reaction Rh(EtCp)(cod)* + O* → Rh(cyclo[CCH2CH2CHCHCH2CH2CH])(EtCp)* + OH* on Rh(100), cod: 1,5-cyclooctadiene / rev-vdW-DF2 (remark: this method missed its lab check; an adsorbed state has a lower form, perhaps behind a barrier) / E_a relative to separately adsorbed reactants 1.18 eV
H2O* + O* → 2 OH* reaction on iridium (111) predosed to 9.7 O per nm², slab area 1.03 × 10⁻¹⁴ cm² per cell / r2SCAN+rVV10//rev-vdW-DF2 (remark: the same calculation in rev-vdW-DF2 missed its lab check on clean surfaces' barriers; the layer rearranges into a higher form than its reference, and a lower one may exist; the search may have missed a lower arrangement of the layer) / E_a relative to separately adsorbed reactants 0.28 eV / E_a,rev (from separately adsorbed products) 0.03 eV / coverage-induced shift of the transition-state energy from its clean-surface value, both relative to the gas phase 1.23 eV
reaction Pt(CH3)2(cod)* + O* → Pt(cyclo[CH2CH2CHCHCH2CHCHCH])(CH3)2* + OH* on Pt(111), cod: 1,5-cyclooctadiene / rev-vdW-DF2 (remark: this method missed its lab check) / E_a relative to separately adsorbed reactants 1.05 eV
reaction H2* + Cl* → HCl* + H* on Si-terminated C54-TiSi2(111) precovered with 10.3 Cl per nm², slab area 1.36 × 10⁻¹⁴ cm² per cell / r2SCAN+rVV10//rev-vdW-DF2 (remark: the same calculation in rev-vdW-DF2 missed its lab check on clean surfaces' barriers; the surface itself rearranges; the layer rearranges into a lower form than its reference; an adsorbed state may be short-lived; the layer has a lower arrangement that the search missed; the barrier may be far too high, as the path may not begin at the reactant's lowest pose; may include a further rebuilding of the surface; a lower path, on which other bonds change too, may exist) / E_a relative to separately adsorbed reactants 1.58 eV / E_a,rev (from separately adsorbed products) 1.34 eV
reaction between adsorbed cyclo[C(CH(CH3)2)CHCHC(CH3)(O)CHCH] and adsorbed O that yields adsorbed cyclo[C(C(CH3)2)CHCHC(CH3)(O)CHCH] and OH on Ru(10-11) / rev-vdW-DF2 (remark: this method missed its lab check; a lower path, on which other bonds change too, may exist; only an estimate, as no saddle converged) / E_a relative to separately adsorbed reactants 1.50 eV
reaction Mo((CH3)3CN)2(N(CH3)2)2* + H* → Mo((CH3)3CN)2(N(CH3)2)* + HN(CH3)2* on Si-terminated tetragonal MoSi2(112) precovered with 4.8 H per nm², slab area 1.65 × 10⁻¹⁴ cm² per cell / optB88-vdW//rev-vdW-DF2 (remark: the same calculation in rev-vdW-DF2 missed its lab check on clean surfaces' barriers; the surface itself rearranges) / E_a relative to separately adsorbed reactants 1.05 eV
reaction HfCp2* + H* → Hf(Cp)* + CpH* on Hf/N-terminated HfN(100) / optB88-vdW//rev-vdW-DF2 (remark: the same calculation in rev-vdW-DF2 missed its lab check; only an estimate, as no saddle converged) / E_a relative to separately adsorbed reactants 2.83 eV
reaction MoH2Cp2* + O* → MoH2(Cp)* + cyclo[CH(O)CHCHCHCH]* on Mo(110) precovered with 6.8 O per nm², slab area 1.75 × 10⁻¹⁴ cm² per cell / rev-vdW-DF2 (remark: this method missed its lab check on clean surfaces' barriers; an adsorbate's ring lies on the surface, and has nearly left its metal; the barrier may be far too high, as the path may not begin at the reactant's lowest pose; the barrier may be too low, as DFT didn't follow the whole path; DFT didn't follow the whole path) / E_a relative to separately adsorbed reactants 1.73 eV